Simulation summary

RPBE gives Rh vacancy migration along the Σ3 [11̄0](111) symmetric tilt GB of RhAl (CsCl structure) (remark: not checked against measurements) an energy change on moving the defect from bulk RhAl to the boundary (negative if energetically favourable) of -0.05 eV.